formula  space group  functional  remark  result
LaMgPd2Zn2  P-3m1  r²SCAN  -  absorption cross section per particle volume (C_abs/V) for a small sphere immersed in water, 400 to 700 nm 25 μm²/μm³; absorption cross section per particle volume (C_abs/V) for a small sphere immersed in water, 700 to 1350 nm 3.8 μm²/μm³
monoclinic C11H10O3N2S  Cm, no. 8  r2SCAN+rVV10  -  C44 1.3 GPa; C55 12.8 GPa; C66 2.8 GPa; C15 8.5 GPa; C25 -2.0 GPa; C35 1.2 GPa
orthorhombic TiNbAs  Pmmn, no. 59  r²SCAN  -  average atomic basin volume of titanium from Bader analysis 11.7 Å^3; average atomic basin volume of niobium from Bader analysis 15.7 Å^3; average atomic basin volume of arsenic from Bader analysis 22.9 Å^3
tetragonal HgSn2Bi2  I4/mmm, no. 139  r2SCAN+rVV10  elastically unstable  calculated density 8.14 g/cm3
Ca8AuBi5  I-4  r2SCAN+rVV10  -  m_e* in the ab plane 1.2 m_e; c-axis electron effective mass 1.7 m_e
Zn2Sn2SbP3  C2  r2SCAN+rVV10  -  hydrostatic bulk modulus 67.9 GPa
triclinic C14H14BrN  P-1, no. 2  r2SCAN + SOC  -  valence-band spin-splitting energy 0.00 meV; coefficient α of the SOC-induced valence-band spin splitting 0.00 eV Å; conduction band spin-splitting energy 0.00 meV; spin-splitting coefficient α_CB 0.00 eV Å
triclinic K2TlVCl6  P-1, no. 2  r2SCAN+U+rVV10  -  V 3d-band center vs. VBM (occupied states) -1.82 eV; n(Cl 3p) per atom summed over filled states 5.6; Cl 3p-band center vs. VBM (occupied states) -2.23 eV
tetragonal Cu2PdGeSe4  I-42m, no. 121  r²SCAN  -  absorption cross section per particle volume (C_abs/V) for a small sphere immersed in water, 400 to 700 nm 19 μm²/μm³; absorption cross section per particle volume (C_abs/V) for a small sphere immersed in water, 700 to 1350 nm 14 μm²/μm³
hexagonal YHfCu2Ga2  P-6m2, no. 187  r²SCAN  metallic, and in good metals electrons carry most of the heat  bulk modulus divided by modulus of rigidity 1.61; longitudinal speed of sound 4.84 km s⁻¹; transverse sound velocity 2.82 km s⁻¹; average elastic wave velocity v_m 3.13 km s⁻¹; Debye temperature 358 K; minimum lattice thermal conductivity 0.86 W/m·K
tetragonal CrGeSbO6  P42nm, no. 102  r2SCAN+U  -  absolute value of the spin moment μ_S at the Cr site (SOC included) 2.42 Bohr magnetons
tetragonal Y2IrAu3Ga4  P-4m2, no. 115  r²SCAN  -  yttrium electric field gradient (V_zz) 2.80 ×10²¹ V/m²; yttrium electric field gradient (EFG) asymmetry parameter 0.43
monoclinic Ra5IrBr5  C2/m, no. 12  r2SCAN+rVV10  -  volume 44.0 Å3/atom
monoclinic C8H8INO  P21/c, no. 14  r2SCAN+rVV10  -  computed smallest direct band-gap energy E_g,dir 3.57 eV; computed electronic band gap E_g with SOC included 3.54 eV
triclinic C8H22I6N2  P-1, no. 2  r2SCAN+rVV10  -  n(I 5p) per atom summed over filled states 5.2; I 5p-band center vs. VBM (occupied states) -1.29 eV
Na3MnCr3Se8  R-3m  HSE06  -  computed E_g 0.06 eV